First-principles data

Task: estimate the r2SCAN-D4/SMD//B3LYP-D4 result for Ga(OH)₂(H₂O)–AsH₂ + H2O (aqueous Ga–As cleavage, GaAs cluster model) (hydrolyzed in pure water, 3 more waters included explicitly) (remark: this method missed its lab check; no saddle was found, so a constrained structure stands in for it; includes the metal's uptake of water; the metal may hold too few waters).
Answer: Gibbs free energy change ΔG on going from the separated reactants to the second TS (Ga–As scission) at 25 °C 90.7 kJ/mol

Task: estimate the LAK ΔSCF on r2SCAN geometries result for a Ga atom (with a share of the trapped electrons; neighbours O at 1.89, 1.92, 2.09 and 2.28 Å; nearest metal In at 3.01 Å; 1.72 Å from the defect) at an O vacancy (charge 0; the missing O was bonded to 2 In and 1 Ga; nearest metals Ga at 1.7 Å, In at 2.0 Å, In at 2.5 Å, Zn at 2.9 Å and In at 3.0 Å) in amorphous InGaZnO4 (cooled at 270 K/ps) (remark: not checked against measurements; a learned potential made the glass).
Answer: Ga 2p chemical shift in binding energy, referenced to the average of all Ga sites in the defect-free film -0.19 eV

Q: What does LDA on r2SCAN+rVV10 geometries give for an unsupported (001) nanosheet comprising 6 cationic layers of orthorhombic Pca21-ZrO₂ (c is the polar axis, 2 O per 27 Å² exchanged for F on each surface (2 F per O), faces assigned from the as-cleaved polarization) (remark: not checked against measurements; the film left that phase as it relaxed, and what it became depends on the search)?
A: The excess energy normalised to surface area, averaged over both sides, taking the crystal and free HF and H₂O at 0 K as zero is -1.577 J/m2, the relative energy (references: monoclinic P21/c bulk, free HF and free H₂O, 0 K) is -397.8 meV per cation and the electron potential energy in vacuum outside the positive polar surface minus that outside the negative one is 0.00 eV.

Q: What does DFT-PBEsol give for the band of the C-H stretch of CH2 bonded to C and three Ru (the higher in wavenumber of 2 such; one mode per cell) at the reacting site before the step Et* + H* → C2H6 (earlier: C2H6 dissociates at a bond to H) on clean (0001) surface of ruthenium (cell area 1.0 nm²) (remark: not checked against measurements)?
A: The IR intensity per cell with the field normal to the surface is 1.2 km/mol.

Q: What does DFT (LDA) give for rutile TiO2 ((001) film strained 50% of the way to the lattice of SnO2, space group I-4, the ideal rutile cell's axes a ≤ b) (remark: the same calculation in PBEsol on the r2SCAN+rVV10 structure missed its lab check; its symmetry isn't settled)?
A: The optical dielectric constant along the a axis is 7.08, the b-axis optical permittivity is 7.08 and the ε_∞ along c is 8.86.

Task: estimate the rev-vdW-DF2//r2SCAN+rVV10 result for the reaction O-Zr(NMe2)3* + NH3 → O-Zr(NH2)(NMe2)2* + HNMe2 (co-reactant's ligand exchange; following O-H* + Zr(NMe2)4 → O-Zr(NMe2)3* + HNMe2; the grafted Zr is bonded to one O and one OH of the surface) on α-cristobalite SiO₂(101) with 4.9 Q3 silanols (single Si-OH) per nm² (1.63 nm² surface cell) (remark: not checked against measurements; other bonds change too).
Answer: reaction energy ΔE, separated reactants → separated products -0.94 eV, reaction energy to the adsorbed product state, referenced to the separated reactants, before desorption -1.70 eV and desorption energy of the gas-phase product 0.76 eV

Task: estimate the r2SCAN+rVV10 result for a supported Co_4 cluster on bare WC(0001), W-terminated (minimum-energy surface-parallel geometry).
Answer: shortest Co-Co bond length in the cluster 2.50 Å, shortest bond length to surface W 2.38 Å, q_B(cluster) -0.83 e, net spin magnetisation of the cluster by Hirshfeld partitioning 7.2 μB and adhesion energy relative to the free cluster frozen in its supported geometry (positive = bound) 11.61 eV

Task: estimate the PBE0-D3(BJ)/SMD//B3LYP-D4 with no outer waters result for the aqueous equilibrium [In(C2H8N2)(H2O)4]³⁺ + C2H8N2 ⇌ [In(C2H8N2)2(H2O)2]³⁺ + 2 H2O (ligand, in any protonation state: ethylenediamine) (remark: the same calculation in ωB97M-V/SMD missed its lab check; the method's mean absolute error on like measurements is 8.8 log units).
Answer: log10 K_assoc at T = 25 °C 16.6

Q: What does LAK on r2SCAN geometries give for an H atom (neighbours Zn at 1.61 Å (which has 3 O), In at 2.09 Å (5 O); nearest O at 2.46 and 2.65 Å) at interstitial H (charge -1; as H on metal; nearest metals Zn at 1.6 Å, In at 2.1 Å, Ga at 2.7 Å, Zn at 2.8 Å and In at 3.2 Å) in amorphous In-Ga-Zn oxide (In:Ga:Zn = 2:1:1) (remark: such values missed their lab check, which had only other elements; a learned potential made the glass; usually not the lowest form at this charge)?
A: The C_Q (e²qQ/h) of ²H is 0.064 MHz and the asymmetry η_Q of the quadrupole coupling tensor is 0.22.

Task: estimate the rev-vdW-DF2 result for solid Ni(tmeda)(C8H4F3O2S)2 (C8H4F3O2S has SMILES O=C(C=C([O-])C(F)(F)F)c1cccs1) (molecular crystal, space group P21/c, 4 formula units per primitive cell).
Answer: mean Ni–O bond distance 2.024 Å, mean Ni–N bond distance 2.160 Å, shortest intermolecular F···H distance 2.35 Å, shortest intermolecular C···H distance 2.75 Å and shortest intermolecular F···C distance 3.01 Å

Task: estimate the DFT-r2SCAN result for P on Te's site at the coherent twin boundary on (111) in CdTe in F-43m (a rotation twin, charge -1) (remark: not checked against measurements).
Answer: dopant segregation energy at the site closest to the fault plane, taken from the side of the polar fault with the lower dopant energy, negative values meaning segregation is favored 0.019 eV and dopant segregation energy at the most favorable site near the fault, taken from the side of the polar fault with the lower dopant energy, negative values meaning segregation is favored 0.008 eV

Q: What does ωB97M-V/SMD//B3LYP-D4 give for the aqueous oxidation of the Si-H bond of Si(OSiH3)3-H (a cluster model of silicon's native oxide) by H2O2 (microsolvated by 3 additional H2O, c(etchant) = 1 mol/L, oxidation in multiple steps) (remark: this method missed its lab check)?
A: The Gibbs free energy barrier at 25 °C (largest rise from the reactants or any preceding minimum) is 128.8 kJ/mol, the log10 of the Eyring rate constant per bond (s⁻¹) at 25 °C and 1 M etchant is -9.8 and the per-bond log_10(k_TST/L mol⁻¹ s⁻¹) at 25 °C in the dilute limit is -9.8.

Q: What does scalar-relativistic PBE0 give for an isolated pair of neutral Co and As atoms (lowest electronic state found, relative to the separate atoms) (remark: not checked against measurements)?
A: The E_int at R = 2 Å is -1.504 eV.

Q: What does DFT-r2SCAN give for antipolar orthorhombic (Pbca) HfO2 with Be on 9.38% of the cation sites and compensating vacancies on 4.69% of the O sites (stress-free, one quasi-random Hf29Be3O61 cell) (remark: not checked against measurements)?
A: The shortest axis of the pseudocubic unit cell is 5.012 Å, the intermediate pseudocubic lattice constant is 5.076 Å and the longest pseudocubic axis is 5.203 Å.

Task: estimate the DFT-r2SCAN result for an α-In2Se3-type monolayer of In2S3 (at -1% biaxial strain, relaxed from a polar start, fourfold metal below and sixfold above) (remark: not checked against measurements; another form is lower than the polar one).
Answer: lattice constant a 3.850 Å, thickness between the outermost atomic planes 6.40 Å, height of the middle anion above the metals' mean 0.372 Å, out-of-plane polarization P_2D (positive upward) -14.52 pC/m, ΔV (vacuum above minus vacuum below) -1.640 V and mean in-plane 2D stress (positive if tensile) -1.23 N/m

Task: estimate the DFT-HSE06 result for Cu₃Pt in Pm3̄m, No. 221 (remark: not checked against measurements).
Answer: product of bulk resistivity and electron mean free path, ρ₀λ, for constant mean free path 9.48 ×10⁻¹⁶ Ω m²